Simulation summary

The reaction Si2H6(g) + H* → Si2H5* + H2(g) (exchange with a surface group; the molecule's Si atom gives one of its own H atoms to the leaving group, and takes the surface's) at a surface Si atom on H-covered Si(110) (1.25 nm² cell) was studied in transition-state theory on HSE06-D3(BJ)//r2SCAN+rVV10 (remark: not checked against measurements), where its lg(r/s⁻¹) per free surface site, gas → TS, 1 Torr, 400 °C equals -9.7, its lg(r/s⁻¹) per free surface site, gas → TS, 1 Torr, 600 °C equals -6.5, its lg(r/s⁻¹) per free surface site, gas → TS, 1 Torr, 800 °C equals -4.4, its lg(r/s⁻¹) per free surface site, gas → TS, 1 Torr, 1000 °C equals -3.0, its log10 of the rate coefficient in s⁻¹ for crossing the barrier out of the adsorbed state at 400 °C equals -2.2 and its log10 of the rate coefficient in s⁻¹ for crossing the barrier out of the adsorbed state at 600 °C equals 1.4. The reaction SiH2Cl2(g) → SiH2Cl* + Cl* (dissociative adsorption; SiH2Cl goes to the Ge atom and Cl to the Si atom) at the two atoms of one dimer (bare Ge and bare Si) on H-terminated Ge(001)-(2×1) except at the reaction site (2.56 nm² cell) was studied in transition-state theory on r2SCAN+rVV10 (remark: this method missed its lab check on barriers; a barrierless path may exist), where its lg(r/s⁻¹) per free surface site, gas → TS, 1 Torr, 300 °C equals 2.8, its lg(r/s⁻¹) per free surface site, gas → TS, 1 Torr, 400 °C equals 2.5, its lg(r/s⁻¹) per free surface site, gas → TS, 1 Torr, 500 °C equals 2.4, its log10 of the rate coefficient in s⁻¹ for crossing the barrier out of the adsorbed state at 300 °C equals 10.8, its log10 of the rate coefficient in s⁻¹ for crossing the barrier out of the adsorbed state at 400 °C equals 10.9 and its log10 of the rate coefficient in s⁻¹ for crossing the barrier out of the adsorbed state at 500 °C equals 11.0. Within transition-state theory on HSE06-D3(BJ)//r2SCAN+rVV10, the etch step (*O)3Si(OH) + HBr(g) → (*O)3SiBr + H2O(g) (HBr replacing OH) on amorphous SiO2 with 4.1 OH per nm² (at a site where one Si atom starts bonded to O at 1.59, O at 1.61, O at 1.64, O at 1.65 Å, 1.45 nm² cell) (remark: r2SCAN+rVV10 missed its lab check on barriers; a lower path may exist; one patch of a glass that a learned potential made; one site of one small amorphous model; the surface is metastable, as it has a lower form) is found to have a log10 of the pseudo-first-order rate constant in s⁻¹ per free site, from the gas at 1 Torr and 25 °C of -15.5, a log10 of the pseudo-first-order rate constant in s⁻¹ per free site, from the gas at 1 Torr and 250 °C of -7.7, a log10 of the pseudo-first-order rate constant in s⁻¹ per free site, from the gas at 1 Torr and 600 °C of -3.5, a log10 of the unimolecular rate constant in s⁻¹ at 25 °C, adsorbed state to transition state of -12.8, a log10 of the unimolecular rate constant in s⁻¹ at 250 °C, adsorbed state to transition state of -1.8 and a log10 of the unimolecular rate constant in s⁻¹ at 600 °C, adsorbed state to transition state of 4.2.